formula	space group	case	functional	lowest optical phonon at the zone centre (negative if imaginary) [cm⁻¹]
tungsten(IV) selenide	P6_3/mmc, #194	lattice fixed to that of WS2	rev-vdW-DF2	40.31
PtZrS4	P2/c, #13	-	PET-OMAD-S+D3(BJ) (machine-learned potential)	-47.01